DFT results

tetragonal Fe6CoPt2Rh in P4mm
functional: PBEsol
mean density of states in a window of roughly ±0.2 eV centred on E_F: 0.970 states/eV per atom
spin polarisation near the Fermi level: -15.65 %
max. atomic spin moment m_s: 2.932 μB

orthorhombic MoPt2 in Immm, biaxial ε_∥ = -1%, (010) plane
functional: optB88-vdW
mean density of states in a window of roughly ±0.2 eV centred on E_F: 0.621 states/eV per atom
mean Fermi speed: 5.374 10⁵ m/s

monoclinic VW2S6 in Cm
functional: rev-vdW-DF2
remark: doubtful: the average over energy may be far from the value at the Fermi level itself, and can even change the other way
mean density of states in a window of roughly ±0.2 eV centred on E_F: 0.385 states/eV per atom

MnB4 in Pnnm
functional: MS0
mean density of states in a window of roughly ±0.2 eV centred on E_F: 0.100 states/eV per atom
spin polarisation near the Fermi level: -18.03 %
max. atomic spin moment m_s: 0.630 μB

cubic Pu4SeS3 in Pm-3m
functional: LDA
mean density of states in a window of roughly ±0.2 eV centred on E_F: 3.217 states/eV per atom
spin polarisation near the Fermi level: 88.93 %
max. atomic spin moment m_s: 4.759 μB

rock-salt cadmium selenide, under uniaxial strain of -0.75% in the [001] direction
functional: PBEsol
mean density of states in a window of roughly ±0.2 eV centred on E_F: 0.306 states/eV per atom
mean Fermi speed: 4.261 10⁵ m/s
E_strain: 0.421 meV per atom
tension-positive uniaxial stress: -0.782 GPa

δ-WN in P-6m2, +1.5% uniaxial strain along [0001]
functional: optB88-vdW
mean density of states in a window of roughly ±0.2 eV centred on E_F: 0.539 states/eV per atom
mean Fermi speed: 6.908 10⁵ m/s
E_strain: 2.916 meV per atom
tension-positive uniaxial stress: 6.769 GPa

B2 PtTi in Pm-3m, at 16 GPa
functional: BEEF-vdW
mean density of states in a window of roughly ±0.2 eV centred on E_F: 1.414 states/eV per atom
mean Fermi speed: 3.985 10⁵ m/s
second-order elastic constant C11: 198.9 GPa
second-order elastic constant C12: 269.5 GPa
second-order elastic constant C44: 70.32 GPa

Zr3AlN in Cmcm, -1.5% uniaxial strain along [001]
functional: MS0
mean density of states in a window of roughly ±0.2 eV centred on E_F: 0.544 states/eV per atom

LuNi4Ga2Al in R-3m, +1% biaxial strain in the (10-10) plane
functional: PBEsol
mean density of states in a window of roughly ±0.2 eV centred on E_F: 0.493 states/eV per atom
E_strain: 1.532 meV per atom
average of the two in-plane principal stresses (tension taken as positive): 1.812 GPa

monoclinic MgGa in C2/m, ε = +1.6% along [001], all other strain components zero
functional: vdW-DF-cx
mean density of states in a window of roughly ±0.2 eV centred on E_F: 0.391 states/eV per atom
mean Fermi speed: 10.45 10⁵ m/s

hexagonal LaCuAl in P-6m2
functional: HSE06
mean density of states in a window of roughly ±0.2 eV centred on E_F: 0.705 states/eV per atom
mean Fermi speed: 3.466 10⁵ m/s

tetragonal La2CrCu3P4 in P-4m2
functional: WC
mean density of states in a window of roughly ±0.2 eV centred on E_F: 0.466 states/eV per atom
spin polarisation near the Fermi level: -6.43 %
max. atomic spin moment m_s: 2.886 μB

tetragonal InCuBi2O2S2 in P-4m2, constrained to the LiCuBi2O2S2 lattice
functional: SG4
mean density of states in a window of roughly ±0.2 eV centred on E_F: 0.362 states/eV per atom

CsEuTe2 in P63/mmc, -2.4% uniaxial strain along [0001]
functional: PBEsol+SOC
mean density of states in a window of roughly ±0.2 eV centred on E_F: 1.367 states/eV per atom
max. atomic spin moment m_s: 6.318 μB
largest orbital moment magnitude on any atom: 0.616 μB

tetragonal BaIr2B2 in I4/mmm
functional: HSE06
mean density of states in a window of roughly ±0.2 eV centred on E_F: 0.161 states/eV per atom

trigonal Ni2Ag2In5Bi in P3m1
functional: PBEsol
mean density of states in a window of roughly ±0.2 eV centred on E_F: 0.470 states/eV per atom

hexagonal ScTiPd in P-62m, constrained to the ScTiNi lattice
functional: PBEsol
mean density of states in a window of roughly ±0.2 eV centred on E_F: 0.803 states/eV per atom

tetragonal NbRu2Cu in P4/mmm, constrained to the NbRu2Pt lattice
functional: LDA
mean density of states in a window of roughly ±0.2 eV centred on E_F: 1.102 states/eV per atom
mean Fermi speed: 3.093 10⁵ m/s

tetragonal Mn2FeSn in P4/mmm
functional: PBEsol
mean density of states in a window of roughly ±0.2 eV centred on E_F: 0.804 states/eV per atom
mean Fermi speed: 2.243 10⁵ m/s
spin polarisation near the Fermi level: 0.82 %
max. atomic spin moment m_s: 2.180 μB
magnetocrystalline anisotropy energy (positive for an easy axis): 0.040 meV per atom
uniaxial magnetocrystalline anisotropy constant K_u (positive for easy axis): 0.485 MJ/m³

BaCeMn2O6 in P4/mmm
functional: LDA+U+SOC
mean density of states in a window of roughly ±0.2 eV centred on E_F: 1.211 states/eV per atom
max. atomic spin moment m_s: 2.862 μB
largest orbital moment magnitude on any atom: 0.570 μB

tetragonal BaLa2SnO6 in P4/mmm
functional: r2SCAN
mean density of states in a window of roughly ±0.2 eV centred on E_F: 0.607 states/eV per atom

orthorhombic Sc5P4Se in Immm, constrained to the Sc5As4Se lattice
functional: LDA
mean density of states in a window of roughly ±0.2 eV centred on E_F: 0.210 states/eV per atom

TaNb6 in I4/mmm, +2.4% biaxial strain in the (001) plane, other dimensions held
functional: SG4
mean density of states in a window of roughly ±0.2 eV centred on E_F: 1.633 states/eV per atom

tetragonal CaMg2AgSi in I4mm, constrained to the BaMg2AgSi lattice
functional: optPBE-vdW
mean density of states in a window of roughly ±0.2 eV centred on E_F: 0.441 states/eV per atom

monoclinic CoGe2 (cobalt digermanide) in C2/m
functional: HSE06
mean density of states in a window of roughly ±0.2 eV centred on E_F: 0.342 states/eV per atom

orthorhombic Ti2Ni3 in Cmcm, under uniaxial strain of +3% in the [100] direction
functional: AM05
mean density of states in a window of roughly ±0.2 eV centred on E_F: 0.798 states/eV per atom

cubic TiFeCoIn in F-43m, constrained to the TiFeCoAl lattice
functional: PBEsol
mean density of states in a window of roughly ±0.2 eV centred on E_F: 0.227 states/eV per atom
mean Fermi speed: 2.538 10⁵ m/s
polycrystalline shear modulus in the Voigt-Reuss-Hill approximation: 134.3 GPa
VRH-averaged elastic modulus E: 352.9 GPa
second-order elastic constant C11: 468.3 GPa
second-order elastic constant C12: 241.1 GPa

trigonal CoAu3Sn4 in P-3m1
functional: HSE06
mean density of states in a window of roughly ±0.2 eV centred on E_F: 0.328 states/eV per atom
polycrystalline shear modulus in the Voigt-Reuss-Hill approximation: 32.60 GPa
VRH-averaged elastic modulus E: 88.21 GPa
second-order elastic constant C11: 135.7 GPa
second-order elastic constant C12: 93.72 GPa
second-order elastic constant C13: 68.63 GPa

orthorhombic Mg3YTe4 in Cmmm, biaxial ε_∥ = +1%, (001) plane
functional: r2SCAN
mean density of states in a window of roughly ±0.2 eV centred on E_F: 0.364 states/eV per atom
E_strain: 1.546 meV per atom
average of the two in-plane principal stresses (tension taken as positive): 0.917 GPa

Mo2IrCo in P4/mmm
functional: r2SCAN+SOC
mean density of states in a window of roughly ±0.2 eV centred on E_F: 0.536 states/eV per atom

trigonal MoSiO2 in P3m1
functional: rev-vdW-DF2
mean density of states in a window of roughly ±0.2 eV centred on E_F: 0.367 states/eV per atom
mean Fermi speed: 5.290 10⁵ m/s